Computed values

Mg8AgAu2 (Immm) / r²SCAN / unscreened free-carrier plasma energy ħω_p: 6.05 eV / smallest principal value of unscreened ħω_p: 5.59 eV / energy of the lowest plasmon mode: 10.46 eV / plasmonic figure of merit −ε′/ε″ at 633 nm: 0.48 / percentage of solar radiation absorbed by an opaque slab: 24 % / daylight transmittance of a 10 nm film: 19 %
Zr4Pt2O (Fd-3m) / r²SCAN / unscreened free-carrier plasma energy ħω_p: 1.49 eV / energy of the lowest plasmon mode: 14.22 eV / percentage of solar radiation absorbed by an opaque slab: 48 % / daylight transmittance of a 10 nm film: 28 % / absorptive part ε2 of the interband dielectric function averaged from 800 to 2500 nm: 33
Hf₄CuN₂ (Cmcm) / r²SCAN / unscreened free-carrier plasma energy ħω_p: 3.41 eV / smallest principal value of unscreened ħω_p: 2.55 eV / energy of the lowest plasmon mode: 16.51 eV / percentage of solar radiation absorbed by an opaque slab: 49 % / daylight transmittance of a 10 nm film: 30 % / width of the energy range where the principal components of Re ε differ in sign: 0.00 eV
Ca₂Ni₃ZnGe₄ (P4̄m2) / r²SCAN / unscreened free-carrier plasma energy ħω_p: 5.06 eV / smallest principal value of unscreened ħω_p: 4.10 eV / energy of the lowest plasmon mode: 15.32 eV / plasmonic figure of merit −ε′/ε″ at 633 nm: 0.51 / percentage of solar radiation absorbed by an opaque slab: 38 % / daylight transmittance of a 10 nm film: 43 %
Pt2Te3 (R-3c) / r²SCAN+rVV10 / unscreened free-carrier plasma energy ħω_p: 3.84 eV / smallest principal value of unscreened ħω_p: 3.75 eV / energy of the lowest plasmon mode: 18.52 eV / percentage of solar radiation absorbed by an opaque slab: 40 % / daylight transmittance of a 10 nm film: 24 % / width of the energy range where the principal components of Re ε differ in sign: 0.00 eV
AgGaAl₂ (P4/mmm) / r²SCAN / unscreened free-carrier plasma energy ħω_p: 9.69 eV / smallest principal value of unscreened ħω_p: 8.31 eV / energy of the lowest plasmon mode: 14.66 eV / plasmonic figure of merit −ε′/ε″ at 633 nm: 1.4 / percentage of solar radiation absorbed by an opaque slab: 14 % / daylight transmittance of a 10 nm film: 11 %
Ag₃Ga₂Al₆ (R3̄m) / r²SCAN / unscreened free-carrier plasma energy ħω_p: 7.30 eV / smallest principal value of unscreened ħω_p: 5.70 eV / energy of the lowest plasmon mode: 13.76 eV / plasmonic figure of merit −ε′/ε″ at 633 nm: 1.5 / percentage of solar radiation absorbed by an opaque slab: 14 % / daylight transmittance of a 10 nm film: 10 %
CaAu₈Ga₄ (I4/mmm) / r²SCAN / unscreened free-carrier plasma energy ħω_p: 6.05 eV / smallest principal value of unscreened ħω_p: 5.68 eV / plasmonic figure of merit −ε′/ε″ at 633 nm: 1.0 / percentage of solar radiation absorbed by an opaque slab: 24 % / daylight transmittance of a 10 nm film: 26 % / width of the energy range where the principal components of Re ε differ in sign: 0.00 eV
SrTe3 (P4/mmm) / r²SCAN+rVV10 / unscreened free-carrier plasma energy ħω_p: 7.30 eV / smallest principal value of unscreened ħω_p: 7.18 eV / energy of the lowest plasmon mode: 3.29 eV / energy width of the transparent range above the plasmon: 0.00 eV / plasmonic figure of merit −ε′/ε″ at 633 nm: 7.2 / percentage of solar radiation absorbed by an opaque slab: 14 %
LaCoRhAs₂ (P4/nmm) / r²SCAN / unscreened free-carrier plasma energy ħω_p: 3.15 eV / smallest principal value of unscreened ħω_p: 2.34 eV / energy of the lowest plasmon mode: 16.55 eV / percentage of solar radiation absorbed by an opaque slab: 49 % / daylight transmittance of a 10 nm film: 32 % / width of the energy range where the principal components of Re ε differ in sign: 0.00 eV
Cr₂As (P6̄2m) / r²SCAN / unscreened free-carrier plasma energy ħω_p: 2.99 eV / smallest principal value of unscreened ħω_p: 1.57 eV / energy of the lowest plasmon mode: 19.68 eV / percentage of solar radiation absorbed by an opaque slab: 52 % / daylight transmittance of a 10 nm film: 29 % / width of the energy range where the principal components of Re ε differ in sign: 0.14 eV
Ca₅Pd₄In (P4/mmm) / r²SCAN / unscreened free-carrier plasma energy ħω_p: 4.93 eV / smallest principal value of unscreened ħω_p: 4.79 eV / energy of the lowest plasmon mode: 9.79 eV / plasmonic figure of merit −ε′/ε″ at 633 nm: 1.3 / percentage of solar radiation absorbed by an opaque slab: 30 % / daylight transmittance of a 10 nm film: 47 %
ordered NiSn₀.₅Ge₀.₅ (P6̄m2) / r²SCAN / unscreened free-carrier plasma energy ħω_p: 7.01 eV / smallest principal value of unscreened ħω_p: 4.93 eV / energy of the lowest plasmon mode: 16.17 eV / plasmonic figure of merit −ε′/ε″ at 633 nm: 0.03 / percentage of solar radiation absorbed by an opaque slab: 36 % / daylight transmittance of a 10 nm film: 26 %
MAB phase Mn₂AlB₂ (Cmmm) / r²SCAN / unscreened free-carrier plasma energy ħω_p: 3.83 eV / smallest principal value of unscreened ħω_p: 3.52 eV / energy of the lowest plasmon mode: 23.19 eV / percentage of solar radiation absorbed by an opaque slab: 48 % / daylight transmittance of a 10 nm film: 31 % / width of the energy range where the principal components of Re ε differ in sign: 0.00 eV
Pd₈GaAl₂ (C2/m) / r²SCAN / unscreened free-carrier plasma energy ħω_p: 5.20 eV / smallest principal value of unscreened ħω_p: 4.92 eV / plasmonic figure of merit −ε′/ε″ at 633 nm: 0.39 / percentage of solar radiation absorbed by an opaque slab: 35 % / daylight transmittance of a 10 nm film: 28 % / width of the energy range where the principal components of Re ε differ in sign: 0.00 eV
Y₄GeN₃ (P6₃/mmc) / r²SCAN / unscreened free-carrier plasma energy ħω_p: 3.20 eV / smallest principal value of unscreened ħω_p: 1.31 eV / energy of the lowest plasmon mode: 13.20 eV / plasmonic figure of merit −ε′/ε″ at 633 nm: 0.26 / percentage of solar radiation absorbed by an opaque slab: 53 % / daylight transmittance of a 10 nm film: 58 %
BaCu₂Al₅ (Immm) / r²SCAN / unscreened free-carrier plasma energy ħω_p: 4.71 eV / smallest principal value of unscreened ħω_p: 4.04 eV / energy of the lowest plasmon mode: 12.62 eV / percentage of solar radiation absorbed by an opaque slab: 40 % / daylight transmittance of a 10 nm film: 13 % / width of the energy range where the principal components of Re ε differ in sign: 0.16 eV
Pd₁₄AlSn (P4/mmm) / r²SCAN / unscreened free-carrier plasma energy ħω_p: 4.74 eV / smallest principal value of unscreened ħω_p: 4.39 eV / plasmonic figure of merit −ε′/ε″ at 633 nm: 0.64 / percentage of solar radiation absorbed by an opaque slab: 31 % / daylight transmittance of a 10 nm film: 25 % / width of the energy range where the principal components of Re ε differ in sign: 0.00 eV
HfAu9 (C2/m) / r²SCAN / unscreened free-carrier plasma energy ħω_p: 4.70 eV / smallest principal value of unscreened ħω_p: 4.23 eV / plasmonic figure of merit −ε′/ε″ at 633 nm: 0.43 / percentage of solar radiation absorbed by an opaque slab: 36 % / daylight transmittance of a 10 nm film: 25 % / width of the energy range where the principal components of Re ε differ in sign: 0.00 eV
Ag₆Au₅Bi (Cmmm) / r²SCAN / unscreened free-carrier plasma energy ħω_p: 5.71 eV / smallest principal value of unscreened ħω_p: 5.04 eV / plasmonic figure of merit −ε′/ε″ at 633 nm: 1.7 / percentage of solar radiation absorbed by an opaque slab: 21 % / daylight transmittance of a 10 nm film: 34 % / width of the energy range where the principal components of Re ε differ in sign: 0.00 eV
ScMgRh₄Al₂ (P4/mmm) / r²SCAN / unscreened free-carrier plasma energy ħω_p: 4.27 eV / smallest principal value of unscreened ħω_p: 4.18 eV / plasmonic figure of merit −ε′/ε″ at 633 nm: 0.02 / percentage of solar radiation absorbed by an opaque slab: 45 % / daylight transmittance of a 10 nm film: 27 % / absorptive part ε2 of the interband dielectric function averaged from 800 to 2500 nm: 30
Ni3In (Pm-3m) / r²SCAN / unscreened free-carrier plasma energy ħω_p: 4.50 eV / energy of the lowest plasmon mode: 13.85 eV / plasmonic figure of merit −ε′/ε″ at 633 nm: 0.77 / percentage of solar radiation absorbed by an opaque slab: 33 % / daylight transmittance of a 10 nm film: 29 % / absorptive part ε2 of the interband dielectric function averaged from 800 to 2500 nm: 57
Ca2Cu17 (R-3m) / r²SCAN / unscreened free-carrier plasma energy ħω_p: 5.37 eV / smallest principal value of unscreened ħω_p: 5.08 eV / energy of the lowest plasmon mode: 7.78 eV / plasmonic figure of merit −ε′/ε″ at 633 nm: 1.1 / percentage of solar radiation absorbed by an opaque slab: 24 % / daylight transmittance of a 10 nm film: 37 %
Ti₂SiAs₃ (P4̄m2) / r²SCAN / unscreened free-carrier plasma energy ħω_p: 3.51 eV / smallest principal value of unscreened ħω_p: 1.74 eV / energy of the lowest plasmon mode: 19.61 eV / percentage of solar radiation absorbed by an opaque slab: 47 % / daylight transmittance of a 10 nm film: 14 % / width of the energy range where the principal components of Re ε differ in sign: 0.00 eV
Ba₂InBi₂ (Cmc2₁) / r²SCAN+rVV10 / unscreened free-carrier plasma energy ħω_p: 1.87 eV / smallest principal value of unscreened ħω_p: 1.12 eV / energy of the lowest plasmon mode: 10.00 eV / percentage of solar radiation absorbed by an opaque slab: 62 % / daylight transmittance of a 10 nm film: 33 % / width of the energy range where the principal components of Re ε differ in sign: 0.10 eV
Zr₄NbNi₅Sn₅ (R3m) / r²SCAN / unscreened free-carrier plasma energy ħω_p: 1.67 eV / smallest principal value of unscreened ħω_p: 0.98 eV / energy of the lowest plasmon mode: 15.54 eV / percentage of solar radiation absorbed by an opaque slab: 54 % / daylight transmittance of a 10 nm film: 18 % / width of the energy range where the principal components of Re ε differ in sign: 0.00 eV
Ni₈N (Fm3̄m) / r²SCAN / unscreened free-carrier plasma energy ħω_p: 2.96 eV / plasmonic figure of merit −ε′/ε″ at 633 nm: 0.35 / percentage of solar radiation absorbed by an opaque slab: 35 % / daylight transmittance of a 10 nm film: 24 % / absorptive part ε2 of the interband dielectric function averaged from 800 to 2500 nm: 53
MnTe2 (R-3m) / r²SCAN+rVV10 / unscreened free-carrier plasma energy ħω_p: 3.86 eV / smallest principal value of unscreened ħω_p: 3.37 eV / energy of the lowest plasmon mode: 17.33 eV / percentage of solar radiation absorbed by an opaque slab: 51 % / daylight transmittance of a 10 nm film: 33 % / width of the energy range where the principal components of Re ε differ in sign: 0.00 eV
BaPdAl₃ (I4mm) / r²SCAN / unscreened free-carrier plasma energy ħω_p: 4.85 eV / smallest principal value of unscreened ħω_p: 4.36 eV / energy of the lowest plasmon mode: 11.73 eV / plasmonic figure of merit −ε′/ε″ at 633 nm: 0.78 / percentage of solar radiation absorbed by an opaque slab: 36 % / daylight transmittance of a 10 nm film: 33 %
Pd₁₅AuSn₄ (P4/mmm) / r²SCAN / unscreened free-carrier plasma energy ħω_p: 2.57 eV / smallest principal value of unscreened ħω_p: 2.01 eV / plasmonic figure of merit −ε′/ε″ at 633 nm: 0.26 / percentage of solar radiation absorbed by an opaque slab: 35 % / daylight transmittance of a 10 nm film: 18 % / width of the energy range where the principal components of Re ε differ in sign: 0.00 eV
Ag₇Au₂In₂ (C2/m) / r²SCAN / unscreened free-carrier plasma energy ħω_p: 6.60 eV / smallest principal value of unscreened ħω_p: 6.40 eV / plasmonic figure of merit −ε′/ε″ at 633 nm: 2.4 / percentage of solar radiation absorbed by an opaque slab: 18 % / daylight transmittance of a 10 nm film: 37 % / width of the energy range where the principal components of Re ε differ in sign: 0.00 eV
Y₂Ru₃Zn (R3̄m) / r²SCAN / unscreened free-carrier plasma energy ħω_p: 4.26 eV / smallest principal value of unscreened ħω_p: 3.95 eV / energy of the lowest plasmon mode: 14.59 eV / plasmonic figure of merit −ε′/ε″ at 633 nm: 0.32 / percentage of solar radiation absorbed by an opaque slab: 36 % / daylight transmittance of a 10 nm film: 20 %